DFT results

Compound; Case; Functional; Remark; Result
C-site vacancy in the interface region of SiO2 on a 4H-SiC(1-100) substrate; depth 0.2 Å on the 4H-SiC side of interface 2, 1O+3Si coordination; r²SCAN; "one site in one model; the defect moves or rebonds away from this site; includes a wider rearrangement of the stack; the same calculation in HSE06 missed its lab check"; "effective correlation energy U_eff at charge state +1 -0.01 eV; effective correlation energy U_eff at charge state 0 3.70 eV; effective correlation energy U_eff at charge state -1 -0.34 eV"
interstitial O near the interface of Al2O3 on Al0.25Ga0.75N(0001); 0.5 Å into the Al0.25Ga0.75N from interface 1, the Ga face, (0001), of Al0.25Ga0.75N against Al2O3, bonded to 1 Al + 3 Ga at charge +2, bonded to 1 Al + 2 Ga at charge -2; r²SCAN; "one site in one model; includes a wider rearrangement of the stack; the defect moves or rebonds away from this site; its depth differs with its charge; the same calculation in HSE06 missed its lab check"; "effective correlation energy U_eff at charge state 0 1.74 eV; effective correlation energy U_eff at charge state -1 -0.03 eV"
silicon vacancy near the interface of HfO2/SiO2 on Si0.75Ge0.25(001) coherently strained to Si; depth 7.3 Å into Si0.75Ge0.25 from interface 4 (bottom Si0.75Ge0.25(001)/SiO2 interface), bonded to 1 Ge and 3 Si; HSE06; "one site in one model; a nearby site is lower; a lower state of another sort isn't counted; includes a wider rearrangement of the stack; the carrier is trapped on other atoms nearby; not converged with the cell's size; this method missed its lab check"; effective correlation energy U_eff at charge state 0 0.27 eV
arsenic vacancy near the interface between Al2O3 and Ga-terminated GaAs(001); 7.6 Å into the GaAs from interface 1, the upper cation-terminated (001) face of GaAs against Al2O3, site bonded to 4 Ga; TASK; "one site in one model; the same calculation in HSE06 missed its lab check"; "effective correlation energy U_eff at charge state +2 -0.42 eV; effective correlation energy U_eff at charge state +1 1.25 eV; effective correlation energy U_eff at charge state 0 -0.15 eV"
a Ga vacancy near the interface of pseudomorphic Al0.25Ga0.75N on GaN(0001); 6.1 Å into the Al0.25Ga0.75N from interface 2, the N face, (000-1), of GaN against Al0.25Ga0.75N, at a site bonded to 4 N; r²SCAN; "one site in one model; a broken-symmetry spin state; the same calculation in HSE06 missed its lab check"; effective correlation energy U_eff at charge state 0 0.92 eV
N replacing O near the interface of an amorphous Al2O3 layer on amorphous In3GaZn2O8; distance to interface 1 = 0.2 Å, in a-Al2O3, Al coordination number 3; r²SCAN; "one site in one model; the same calculation in HSE06 missed its lab check"; effective correlation energy U_eff at charge state 0 -0.03 eV
V_O near the Al2SiO5/GaN(0001) interface; d = 2.5 Å into a-Al2SiO5 from interface 2 (GaN N face (000-1) / Al2SiO5), site bonded to 1×Al + 1×Si; HISS; "one site in one model; a nearby site is lower; a lower state of another sort isn't counted; not converged with the cell's size; a lower structure may be missing; the same calculation in HSE06 missed its lab check"; effective correlation energy U_eff at charge state +1 -0.41 eV
O_i near the interface between amorphous Al2O3 and β-Ga2O3(-201); charge-dependent bonding (+2: 2 Al + 1 O, -2: 3 Al), 3.1 Å within a-Al2O3 from interface 1; TASK; "one site in one model; its depth differs with its charge; the same calculation in HSE06 missed its lab check"; "effective correlation energy U_eff at charge state +1 1.11 eV; effective correlation energy U_eff at charge state 0 0.84 eV; effective correlation energy U_eff at charge state -1 -0.08 eV"
O vacancy near the interface of an amorphous SiO2 layer on a MoS2 monolayer; distance to interface 2 = 7.3 Å, in a-SiO2, Si coordination number 2; TASK; "one site in one model; not converged with the cell's size; the same calculation in HSE06 missed its lab check"; effective correlation energy U_eff at charge state +1 -2.38 eV
Al vacancy near the interface of a SiO2 layer on the polar faces of Al0.25Ga0.75N; d = 5.8 Å from interface 1 on the Al0.25Ga0.75N side, metal-polar Al0.25Ga0.75N (0001) contacting SiO2, 4×N coordination; TASK; "one site in one model; the defect moves or rebonds away from this site; not converged with the cell's size; a broken-symmetry spin state; the same calculation in HSE06 missed its lab check"; effective correlation energy U_eff at charge state +1 -0.09 eV
In vacancy near the pseudomorphic In0.5Ga0.5As/InP(001) interface; in In0.5Ga0.5As, 5.1 Å from interface 1, bonded to 4 As atoms; HSE06; "one site in one model; the defect moves or rebonds away from this site; this method missed its lab check"; effective correlation energy U_eff at charge state -1 0.03 eV
H interstitial near where Al2O3 meets the (110) face of In0.5Ga0.5As; 8.0 Å into the In0.5Ga0.5As from interface 2, the lower (110) face of In0.5Ga0.5As against Al2O3, bonded to 1 As at charge +1, bonded to 1 Ga at charge -1; HSE06; "one site in one model; its depth differs with its charge; this method missed its lab check"; effective correlation energy U_eff at charge state 0 -0.83 eV